When Ba2RuN2 (I4/mmm) is calculated with PET-OMat-S (machine-learned potential), the K0 is 53 GPa.

We ran DFT (r2SCAN) on Sc2Co3Si (P6_3/mmc) and found that its K0 is 168 GPa.

When MgCd3Se3Te (Pmm2) is calculated with DFT (r2SCAN), the optical reflectivity at a wavelength of 589 nm is 31.51 %, the n at 589 nm is 3.549, the imaginary refractive index (589 nm) is 0.188, the n at 193 nm is 1.471 and the imaginary refractive index (193 nm) is 2.003.

When CaCoSn (P4/nmm) is calculated with MS-PBEl (remark: doubtful: it includes the strain energy of another functional's geometry), the ΔEf is -0.31 eV/atom.

We ran HSE06+BSE on Mg2ZrPbO6 (R3) (under biaxial strain of +3% in the (0001) plane) and found that its EB of the lowest-lying direct exciton is 0.564 eV, its EX (lowest bright state) is 3.119 eV and its RI at 589 nm (incl. excitons) is 2.269.

We ran PBEsol+D3 on MgHg5S2Te4 (P3m1) ((0001)-plane biaxial strain: +2.4%, cell clamped out of plane) and found that its energy difference ΔE with respect to the unstrained lattice is 13.83 meV per atom and its mean biaxial stress (tension positive) is 2.976 GPa.

When GaAlS2 (P-6m2) is calculated with SCAN+rVV10, the direction-averaged hole mass mh (harmonic mean) is 0.551 m_0.

When Tl5AuO2Se (P4/mmm) is calculated with DFT-PBEsol (remark: without LO-TO splitting), the highest phonon wavenumber at q = 0 (without LO–TO splitting) is 542 cm^-1.

When FePt4Ni2Pd (Pm) is calculated with DFT (r2SCAN), the ρ is 15.75 g/cm^3, the mean nearest-neighbour distance is 2.628 Å, the length of lattice vector a is 4.644 Å, the unit cell dimension b is 2.733 Å, the lattice constant c is 8.984 Å and the β (conventional cell) is 101.5 deg.

When LaCrCl2F4 (I4/mmm) (spins ferromagnetic) is calculated with DFT-PBEsol, the ΔEf is -2.78 eV/atom.

When RhAl2Cu2 (P4/m) ((001)-plane biaxial strain: -1.5%, cell clamped out of plane) is calculated with DFT-PBEsol, the electronic density of states near the Fermi level (within about 0.2 eV) is 0.401 states/eV per atom.

When SrAg2SeTe (P3m1) is calculated with rev-vdW-DF2 (remark: without LO-TO splitting), the highest phonon wavenumber at q = 0 (without LO–TO splitting) is 147 cm^-1.

We ran rVV10 on Ti2PtSe6 (C2/m) (at 6 gigapascals) and found that its volume per atom is 20.6 Å³/atom.

When CaCoF5 (C2/m) is calculated with PBEsol+DMFT, the maximum long-time d-shell magnetic moment in the paramagnetic phase is 3.804 μB and the max. instantaneous d moment is 3.826 μB.

We ran DFT (r2SCAN) on Rb3NiO2 (P4_2/mnm) (uniaxial strain ε = +0.75% along [110]) and found that its average Poisson strain is -0.238 %.

When PbCd2ZnSe4 (Cm) is calculated with DFT (r2SCAN), the ΔEf is -0.66 eV/atom.